Crystal, Space group, Method, Result
Co2Ga5, P63/mmc, r2SCAN, CIE 1976 lightness 75; CIE a* 2; CIE b* 2; C* value in CIELAB color space 3
monoclinic Rb3Sc2CrTe6, C2/m, r²SCAN+rVV10, formation energy -1.2 eV/atom
monoclinic HgTi(AsO4)2, C2/m, r2SCAN, formation energy -1.7 eV/atom
tetragonal Nb5Ir4Zn, P4/mmm, r2SCAN, Nb 4d orbital occupancy per atom 4.3; mean energy of the filled niobium 4d states measured from the Fermi level -2.53 eV; Ir 5d orbital occupancy per atom 7.9; mean energy of the filled iridium 5d states measured from the Fermi level -3.24 eV; Zn 3d orbital occupancy per atom 9.9; mean energy of the filled zinc 3d states measured from the Fermi level -7.15 eV